First-principles data

hydroxyl-covered m-HfO2(-111) with terminal OH at 2.3/nm², bridging OH at 2.3/nm² and H2O at 2.3/nm², C atom (in C5H7O2; bonded to 3 H and C; C-C 1.49 Å) of reacted acetylacetone (enol) (split into C5H7O2 (on Hf) and H (on O)), coverage 0.76 per nm² | r2SCAN+rVV10 (remark: other products may be lower) | bond length C-H: 1.09 Å | height above the adsorbate-free surface's top heavy atom: 1.4 Å
amorphous SiO2 (OSiMe3: 2.1 nm⁻², OH: 2.1 nm⁻²), C atom (in C5H9N2, which has no bond to the surface; bonded to 3 H and N; C-N 1.45 Å) of reacted 1,3-dimethylimidazol-2-ylidene (turned into C5H9N2 (with H from the slab, with no bond to the surface)), coverage 0.69 per nm² | r2SCAN+rVV10 (remark: one small patch, and a learned potential made the glass; the surface is metastable, as it has a lower form; other products may be lower) | bond length C-H: 1.09 Å | height above the adsorbate-free surface's top heavy atom: -0.5 Å